{"compound": "orthorhombic Y3Ge5", "method": "r2SCAN", "phonon-limited resistivity at 300 K along the best direction in r2SCAN [μΩ cm]": 67.95, "ratio of the highest to the lowest resistivity by direction in r2SCAN": 4.28, "phonon-limited resistivity at 77 K by Ziman's formula in r2SCAN [μΩ cm]": 23.54, "rise of the phonon-limited resistivity with temperature at 300 K in r2SCAN [% per K]": 0.350, "Drude lifetime of the electrons at 300 K in r2SCAN [fs]": 5.7, "plasma energy in r2SCAN [eV]": 2.65}
{"compound": "Sc5PS4", "space_group": "#71", "method": "r2SCAN", "phonon-limited resistivity at 300 K along the best direction in r2SCAN [μΩ cm]": 25.23, "ratio of the highest to the lowest resistivity by direction in r2SCAN": 1.05, "phonon-limited resistivity at 77 K by Ziman's formula in r2SCAN [μΩ cm]": 3.55, "rise of the phonon-limited resistivity with temperature at 300 K in r2SCAN [% per K]": 0.371, "Drude lifetime of the electrons at 300 K in r2SCAN [fs]": 5.7, "plasma energy in r2SCAN [eV]": 5.75}
{"compound": "delta-Ni2Al3", "method": "r2SCAN", "phonon-limited resistivity at 300 K along the best direction in r2SCAN [μΩ cm]": 4.47, "ratio of the highest to the lowest resistivity by direction in r2SCAN": 1.46, "phonon-limited resistivity at 77 K by Ziman's formula in r2SCAN [μΩ cm]": 0.39, "rise of the phonon-limited resistivity with temperature at 300 K in r2SCAN [% per K]": 0.413, "Drude lifetime of the electrons at 300 K in r2SCAN [fs]": 34.1, "plasma energy in r2SCAN [eV]": 5.36}